DFT results

We ran r²SCAN+rVV10 on the (100) surface of C₆O₂F₄ in P2₁/c and found that its ionisation energy is 7.5 eV.
When the (116) surface of Zn3TeS2 in I-4m2 is calculated with r²SCAN+rVV10, the ionisation energy is 5.8 eV.
When the (102) surface of HgMg₃Te₄ in I4̄2m is calculated with r²SCAN+rVV10, the ionisation energy is 5.8 eV.
We ran r²SCAN+rVV10 on the (0001) surface of InErTe₂ in R3̄m (remark: 4f levels left out) and found that its ionisation energy is 3.8 eV.
When the (001) surface of NiTaRb₂Se₄ in Fddd is calculated with r2SCAN meta-GGA, the ionisation energy is 3.9 eV.
When the (001) surface of SnHgAg₂S₄ in I4̄2m is calculated with r²SCAN+rVV10, the ionisation energy is 5.5 eV.
When the (010) surface of Zn₄CdO₅ in Cmc2₁ is calculated with r2SCAN meta-GGA, the ionisation energy is 5.8 eV.
We ran r2SCAN meta-GGA on the (101̄4) surface of IrRbS₂ in R3̄m and found that its ionisation energy is 3.4 eV.
When the (11-20) surface of CdS in P63mc is calculated with r²SCAN+rVV10, the ionisation energy is 6.2 eV. In experiments on CdS (phase not stated), the ionisation energy is 7.26 eV (photothreshold).
We ran r²SCAN+rVV10 on the (011) surface of K₂TeS₃ in P2₁/c and found that its ionisation energy is 5.5 eV.
We ran r2SCAN meta-GGA on the (100) surface of HgMg₂₆Se₂₇ in Fm3̄m and found that its ionisation energy is 5.4 eV.
When the (101̄4) surface of Ca₂NCl in R3̄m is calculated with r²SCAN+rVV10, the ionisation energy is 3.5 eV.
We ran r²SCAN+U on the (0001) surface of V₂ZrRb₂O₈ in P3̄ and found that its ionisation energy is 5.8 eV.
When the (0001) surface of K3Ag3As2 in R-3m is calculated with r²SCAN+rVV10, the ionisation energy is 2.6 eV.
When the (001) surface of GaNa₆As₃ in P2₁/c is calculated with r²SCAN+rVV10, the ionisation energy is 3.1 eV.
We ran r2SCAN meta-GGA on the (110) surface of kagome-staircase V₂Ni₃O₈ and found that its ionisation energy is 7.2 eV.
We ran r2SCAN meta-GGA on the (101̄4) surface of CeNaSe₂ in R3̄m and found that its ionisation energy is 3.8 eV.
When the (101̄0) surface of 2H-GaAgO₂ in P6₃/mmc is calculated with r²SCAN+U+rVV10, the ionisation energy is 5.6 eV.
We ran r²SCAN+rVV10 on the (10-2) surface of CsTeSe3 in P21/c and found that its ionisation energy is 3.5 eV.
We ran r2SCAN meta-GGA on the (100) surface of W3I7 in P21/c and found that its ionisation energy is 6.3 eV.
When the (110) surface of Sb₃O₇F in Cmmm is calculated with r2SCAN meta-GGA, the ionisation energy is 8.2 eV.
When the (110) surface of In₂ZnCu₂S₅ in I4̄2d is calculated with r²SCAN+rVV10, the ionisation energy is 5.3 eV.
When the (0001) surface of corundum-type Ta₂Mg₄O₉ in P3̄c1 is calculated with r2SCAN meta-GGA, the ionisation energy is 5.7 eV.
We ran r2SCAN meta-GGA on the (101̄2) surface of Ca₂BaO₃ in P3̄m1 and found that its ionisation energy is 3.7 eV.
We ran r²SCAN+rVV10 on the (101̄0) surface of In₂BaP₂ in P6₃/mmc and found that its ionisation energy is 3.1 eV.
When the (001) surface of PrRbTe₄ in P4/nbm is calculated with r2SCAN meta-GGA (remark: 4f levels left out), the ionisation energy is 1.6 eV.
We ran r2SCAN meta-GGA on the (101̄0) surface of wurtzite GaAs and found that its ionisation energy is 5.1 eV. Experimentally, GaAs (F-43m) has an ionisation energy of 5.4 eV (clean surface prepared in UHV, approximate).
We ran r2SCAN meta-GGA on the (113̄) surface of WMgSr₂O₆ in P2₁/c and found that its ionisation energy is 6.0 eV.
When the (100) surface of BaGa2Sb2 in Pnma is calculated with r²SCAN+rVV10, the ionisation energy is 3.6 eV.
We ran r2SCAN meta-GGA on the (11-3) surface of Ba3MoO6 in P21/c and found that its ionisation energy is 5.2 eV.
When the (010) surface of BeZn₂O₃ in Cc is calculated with r²SCAN+rVV10, the ionisation energy is 6.6 eV.
When the (112̄0) surface of CaCs₄F₆ in R3̄c is calculated with r²SCAN+rVV10, the ionisation energy is 6.2 eV.